Simulation summary

1. tetragonal In4PAs2Sb (space group P-4m2, #115): HSE06 hybrid DFT enthalpy of formation -0.29 eV/atom
2. Al4PAs2Sb (space group P-4m2): MS1 enthalpy of formation -0.52 eV/atom
3. tetragonal InY2LaN (space group P4/mmm, #123): r2SCAN meta-GGA enthalpy of formation -1.13 eV/atom
4. rhombohedral CsBrF2 (space group R-3m, #166): vdW-DF-cx enthalpy of formation -2.12 eV/atom
5. Hf3NbS8 (space group P-3m1): PET-OMat-S (machine-learned potential) (remark: doubtful: it includes the strain energy of another functional's geometry) enthalpy of formation -1.40 eV/atom
6. cubic Co4RhV (space group F-43m, #216): r2SCAN+rVV10 (remark: doubtful) enthalpy of formation -0.09 eV/atom
7. CuHg2InTe4 (space group Cm): mBEEF enthalpy of formation -0.29 eV/atom
8. trigonal InLiK2Cl6 (space group P-3m1, #164): r2SCAN+D3(BJ)-ATM enthalpy of formation -1.94 eV/atom